Calculated properties

| Formula | Case | Theory | Remark | Result |
|---|---|---|---|---|
| rutile TiO2 with 1 Zn for Ti and 1 interstitial Zn in 8 formula units | lowest arrangement found, stress-free, space group Cm, the ideal rutile cell's axes a ≤ b, single domain at 0 K and fixed strain | LDA | the same calculation in r2SCAN+rVV10 missed its lab check; functionals give different forms of the rutile cell; functionals disagree over twofold along one direction; functionals disagree on whether it's polar; the relaxation didn't fully converge; undoped rutile TiO2 comes out much too soft | mean zero-frequency dielectric permittivity ε(0) 105; εs along a 124; static εr along b 82.5; c-axis static dielectric constant 108 |
| ZrO2 with the monoclinic P21/c structure and dual cation substitution by Mg (6.25%) and W (6.25%) | stress-free, one quasi-random Zr28Mg2W2O64 cell | LDA | - | tr(ε^S)/3 (static, relative) 20.3; minimum principal static dielectric constant (clamped, constant strain) 16.6; intermediate principal static dielectric constant (strain-clamped) 21.3; ε_max^S (static, largest principal value) 23.2 |
| rutile TiO2 with 1 Gd for Ti and 1 F for O in 16 formula units | lowest arrangement found, stress-free, space group Cm, the ideal rutile cell's axes a ≤ b, single domain at 0 K and fixed strain | GGA-PBEsol | the same calculation in r2SCAN+rVV10 missed its lab check; the rutile cell can't hold a distortion that may lower it; the cell is polar, so this may be a frozen ferroelectric's response; undoped rutile TiO2 comes out much too soft | mean zero-frequency dielectric permittivity ε(0) 181; εs along a 143; static εr along b 138; c-axis static dielectric constant 260 |
| polar orthorhombic (Pca21) ZrO2 with Al on 12.5% of the cation sites and compensating vacancies on 3.12% of the O sites, with the dopants clustered on neighbouring sites | stress-free, Zr28Al4O62 cell | r2SCAN+rVV10 | - | tr(ε^S)/3 (static, relative) 29.0; εaa(0) at fixed strain, a being the long axis 20.4; static dielectric constant along b at fixed strain 27.9; low-frequency dielectric constant along [001], the polar axis, at constant strain 38.8 |
| silicon-doped tetragonal-phase Hf0.75Zr0.25O2 (P42/nmc), doping level 6.25% of cation sites | stress-free, one quasi-random Hf23Zr7Si2O64 cell | HSE | the same calculation in r2SCAN+rVV10 missed its lab check; the tetragonal cell is distorted, and is tetragonal only on average; the cell is held, and may deform if free | tr(ε^S)/3 (static, relative) 39.3; minimum principal static dielectric constant (clamped, constant strain) 19.9; intermediate principal static dielectric constant (strain-clamped) 42.0; ε_max^S (static, largest principal value) 56.0 |
| vacancy-compensated Gd-doped Pca2₁ Hf0.75Zr0.25O2, Gd on 12.5% of cation sites and vacancies on 3.12% of O sites | stress-free, one quasi-random Hf21Zr7Gd4O62 cell | r2SCAN+rVV10 | - | tr(ε^S)/3 (static, relative) 22.9; εaa(0) at fixed strain, a being the long axis 19.9; static dielectric constant along b at fixed strain 23.2; low-frequency dielectric constant along [001], the polar axis, at constant strain 25.6 |
| polar orthorhombic (Pca21) ZrO2 with S on 1.56% of the anion sites | stress-free, Zr32O63S cell | GGA-PBEsol | - | tr(ε^S)/3 (static, relative) 26.7; εaa(0) at fixed strain, a being the long axis 23.3; static dielectric constant along b at fixed strain 29.4; low-frequency dielectric constant along [001], the polar axis, at constant strain 27.5 |
| 8-formula-unit perovskite BaTiO3 cell containing 1 Bi and 1 Li in place of Ba atoms | lowest arrangement found, stress-free, space group P4mm, pseudocubic axes a ≤ b ≤ c, single domain at 0 K and fixed strain | GGA-PBEsol | the same calculation in r2SCAN+rVV10 missed its lab check; the cell is polar, so this may be a frozen ferroelectric's response | mean zero-frequency dielectric permittivity ε(0) 115; εs along a 163; static εr along b 163; c-axis static dielectric constant 19.1 |
| tetragonal P42/nmc ZrO2 with Ca and Nb substituting 6.25% and 12.5% of the cations, respectively | stress-free, one quasi-random Zr26Nb4Ca2O64 cell | r²SCAN | the same calculation in r2SCAN+rVV10 missed its lab check; the tetragonal cell is distorted, and is tetragonal only on average; the cell is held, and may deform if free; linear only in small fields; functionals disagree widely | tr(ε^S)/3 (static, relative) 53.7; minimum principal static dielectric constant (clamped, constant strain) 19.1; intermediate principal static dielectric constant (strain-clamped) 60.1; ε_max^S (static, largest principal value) 81.8 |
| monoclinic (P21/c) HfO2 with Ca on 6.25% of the cation sites and Ta on 12.5% of the cation sites | stress-free, one quasi-random Hf26Ta4Ca2O64 cell | HSE | - | tr(ε^S)/3 (static, relative) 17.9; minimum principal static dielectric constant (clamped, constant strain) 14.8; intermediate principal static dielectric constant (strain-clamped) 18.6; ε_max^S (static, largest principal value) 20.3 |
| rock-salt MgO co-substituted on the Mg site by 2 Zr and 4 Li in 16 formula units | lowest arrangement found, stress-free, space group C2/m, pseudocubic axes a ≤ b ≤ c, single domain at 0 K and fixed strain | r2SCAN+rVV10 with PBEsol's Born charges and ε∞ | this method missed its lab check; r2SCAN+rVV10 misses the rise in permittivity seen in real (Be,Mg)O films | mean zero-frequency dielectric permittivity ε(0) 13.3; εs along a 13.4; static εr along b 13.3; c-axis static dielectric constant 13.3 |
| HfO2 with the monoclinic P21/c structure and dual cation substitution by Ca (3.12%) and Ta (6.25%) | stress-free, one quasi-random Hf29Ta2CaO64 cell | r²SCAN | - | tr(ε^S)/3 (static, relative) 18.2; minimum principal static dielectric constant (clamped, constant strain) 14.8; intermediate principal static dielectric constant (strain-clamped) 19.0; ε_max^S (static, largest principal value) 20.8 |
| monoclinic (P21/c) Hf0.5Zr0.5O2 where Al occupies 6.25% of the cation sites and F occupies 3.12% of the anion sites | stress-free, one quasi-random Hf15Zr15Al2O62F2 cell | GGA-PBEsol | - | tr(ε^S)/3 (static, relative) 19.0; minimum principal static dielectric constant (clamped, constant strain) 15.8; intermediate principal static dielectric constant (strain-clamped) 20.2; ε_max^S (static, largest principal value) 20.9 |
| Pca2₁ ZrO2 with 6.25% Y on cation sites and 3.12% H on anion sites | stress-free, one quasi-random Zr30Y2O62H2 cell | r²SCAN | - | tr(ε^S)/3 (static, relative) 25.5; εaa(0) at fixed strain, a being the long axis 21.3; static dielectric constant along b at fixed strain 27.0; low-frequency dielectric constant along [001], the polar axis, at constant strain 28.1 |
| tetragonal (P42/nmc) ZrO2 with Sr on 6.25% of the cation sites and Ta on 12.5% of the cation sites | stress-free, one quasi-random Zr26Ta4Sr2O64 cell | r2SCAN+rVV10 | this method missed its lab check; the tetragonal cell is distorted, and is tetragonal only on average; the atoms moved further after the cell was relaxed, which leaves some stress | tr(ε^S)/3 (static, relative) 38.3; minimum principal static dielectric constant (clamped, constant strain) 19.3; intermediate principal static dielectric constant (strain-clamped) 46.0; ε_max^S (static, largest principal value) 49.5 |